When a C atom (in C11H24HfN3; bonded to H, 2 C and Hf; one of 5 alike) of reacted HfCp(NMe2)3 (turned into C11H24HfN3 (with H from the slab, on O)) on amorphous SiO2 with 4.1 OH per nm² (coverage 0.69 per nm²) is calculated with PBEsol ΔSCF on r2SCAN+rVV10 geometries (remark: not checked against measurements; one small patch, and a learned potential made the glass; the surface is metastable, as it has a lower form; other products may be lower), the C 1s binding energy shift relative to C bonded to H, 2 C and Hf in gas-phase HfCp(NMe2)3 is 0.20 eV.